Task: estimate the rev-vdW-DF2 result for solid Ga2(C6H9F3NO)2(Me)4 (C6H9F3NO has SMILES CC(C)(C)N=C([O-])C(F)(F)F) (molecular crystal, space group P21/c, 2 formula units per primitive cell, hypothetical packing copied from the Al analogue, an ordered model of a disordered crystal).
Answer: closest approach of gallium and fluorine atoms in different molecules 3.90 Å